{"formula": "orthorhombic RbKS", "sg": "Pnma", "xc": "r2SCAN+rVV10", "elastic constant C44 [GPa]": 11.6, "elastic constant C55 [GPa]": 10.9, "elastic constant C66 [GPa]": 12.7}
{"formula": "triclinic C₆H₁₂N₂O₄Pd", "sg": "P-1", "xc": "r2SCAN+rVV10", "elastic constant C24 [GPa]": -1.3, "elastic constant C25 [GPa]": 0.8, "elastic constant C26 [GPa]": -3.9, "elastic constant C34 [GPa]": -9.8, "elastic constant C35 [GPa]": 0.3, "elastic constant C36 [GPa]": 2.7}
{"formula": "CoRuAs4", "sg": "P2/m", "xc": "DFT-r2SCAN", "elastic constant C44 [GPa]": 79.3, "elastic constant C55 [GPa]": 145, "elastic constant C66 [GPa]": 140, "elastic constant C15 [GPa]": -10.8, "elastic constant C25 [GPa]": -0.5, "elastic constant C35 [GPa]": 11.6}
{"formula": "Zr2RuAu", "sg": "P4/mmm", "xc": "DFT-r2SCAN", "elastic constant C11 [GPa]": 236, "elastic constant C12 [GPa]": 110, "elastic constant C13 [GPa]": 142, "elastic constant C33 [GPa]": 199, "elastic constant C44 [GPa]": 42.1, "elastic constant C66 [GPa]": 40.1}
{"formula": "V3Mn4Ge", "sg": "Pmmm", "xc": "DFT-r2SCAN", "elastic constant C11 [GPa]": 177, "elastic constant C12 [GPa]": 64.6, "elastic constant C13 [GPa]": 69.0, "elastic constant C22 [GPa]": 219, "elastic constant C23 [GPa]": 25.2, "elastic constant C33 [GPa]": 218}
{"formula": "tetragonal La₂AuIn₈", "sg": "P4/mmm", "xc": "DFT-r2SCAN", "elastic constant C11 [GPa]": 99.0, "elastic constant C12 [GPa]": 32.8, "elastic constant C13 [GPa]": 41.6, "elastic constant C33 [GPa]": 95.1, "elastic constant C44 [GPa]": 22.5, "elastic constant C66 [GPa]": 29.7}
{"formula": "ilmenite-type MnSnO₃", "xc": "r2SCAN+U", "elastic constant C15 [GPa]": -0.6}
{"formula": "rhombohedral Hf₂Fe₉Al₈", "sg": "R-3m", "xc": "DFT-r2SCAN", "elastic constant C11 [GPa]": 301, "elastic constant C12 [GPa]": 69.5, "elastic constant C13 [GPa]": 26.6, "elastic constant C33 [GPa]": 285, "elastic constant C44 [GPa]": 66.2, "elastic constant C14 [GPa]": 1.5}